According to HSE06@PBE, Sn2Si3 (C2/m) has a calculated bandgap of 0.73 eV.
At the DFT-r2SCAN level, Pb2MgTeO6 (Fm-3m) ((001) plane strained biaxially by +0.75%) shows a calculated bandgap of 3.29 eV.
At the GW (G0W0@PBE) level, Si2GeSn (P-4m2) (-2% strain applied along the [001] axis) shows a calculated bandgap of 0.52 eV.
According to DFT-r2SCAN, YScAlN3 (Imm2) (+2.4% biaxial strain in the (001) plane) has a calculated bandgap of 1.00 eV.
According to HSE06@PBE, AlGaSb2 (R3m) has a calculated bandgap of 0.62 eV.
According to DFT (LDA), V3Sb7 (Im-3m) has a calculated bandgap of 0.00 eV.
According to LAK, a nanosheet of GeSe has a calculated bandgap of 2.66 eV.
At the LDA+SOC level, simple cubic Bi (under an applied pressure of 2 GPa) shows a calculated bandgap of 0.00 eV. In experiments on Bi (phase not stated), the band gap is 0.8 eV (monolayer, planar honeycomb bonded to SiC(0001), topologically nontrivial gap).